First-principles data

Within r²SCAN+rVV10, RuAsTe (P2$_1$/c, #14) is found to have an E$_{form}$ of -0.5 eV/atom.
Within r2SCAN, Sr7Ga2Te8 (R-3m) is found to have an E$_{form}$ of -1.6 eV/atom.
PbHf$_7$O$_{16}$ (P1, #1) was studied in r2SCAN, where its E$_{form}$ equals -3.4 eV/atom.
PtSnS (Pca2$_1$, #29) was studied in r²SCAN+rVV10, where its E$_{form}$ equals -0.7 eV/atom.
Within HSE06+D3, PtCO$_3$ (P2$_1$/m, #11) is found to have an E$_{form}$ of -0.8 eV/atom.
Pd4Sb (C2/m) was studied in r2SCAN, where its E$_{form}$ equals -0.3 eV/atom.
Within PBEsol, Ti$_3$Nb$_2$B$_4$C$_4$ (R-3m, #166) is found to have an E$_{form}$ of -0.7 eV/atom.
Within r2SCAN, YZrGa$_4$ (I-4m2, #119) is found to have an E$_{form}$ of -0.6 eV/atom.